DFT results

1. GaFe2Ti3(110) surface (No. 123), t_film = 4.1 Å: SevenNet-0 (machine-learned potential) γ_surf 1.72 J m-2
2. CaPS3, neutral phosphorus vacancy in a sheet, periodic cell with 40 atoms: HSE (remark: doubtful) E_vac − E_CBM 3.62 eV